Q: What does PBE0-D3(BJ)//ωB97X-D3(BJ) give for the gas-phase ion-pair formation e⁻ + BMe2Et → BMe2⁺ + C2H5⁻ + e⁻ (remark: not checked against measurements)?
A: The thermochemical threshold energy at 0 K is 10.56 eV.

Q: What does optB88-vdW//rev-vdW-DF2 give for the reaction cyclo[C(C(C)(CH3))CHCHC(C)CHCH]* → cyclo[C(C(C)(CH3))CHCC(C)CHCH]* + H* on Ru(10-11) (remark: not checked against measurements)?
A: The reaction energy (each species adsorbed separately) is 0.12 eV.

Task: estimate the r2SCAN+rVV10 result for the Wulff shape of monoclinic (P21/c) HfO2 (with water at a chemical potential of -1.0 eV from a free molecule's energy at 0 K, built from the faces (-101), (-111), (001), (010), (011), (100), (101), (110), (111)) (remark: not checked against measurements).
Answer: area share of the (011) faces 13 %, area share of the (110) faces 23 % and area share of the (101) faces 1 %

Task: estimate the LAK + Boltzmann transport with a constant mean free path result for Lu2Ir3Si5 (Ibam) (r2SCAN structure, axes c < a < b) (remark: not checked against measurements).
Answer: transverse orbital magnetoresistance Δρ/ρ (averaged over three axes, with field times mean free path at 100 T nm) 4.1 %, transverse orbital magnetoresistance Δρ/ρ (averaged over three axes, with field times mean free path at 1000 T nm) 80 %, longitudinal orbital magnetoresistance Δρ/ρ (averaged over three axes, with field times mean free path at 100 T nm) 2.1 % and longitudinal orbital magnetoresistance Δρ/ρ (averaged over three axes, with field times mean free path at 1000 T nm) 27 %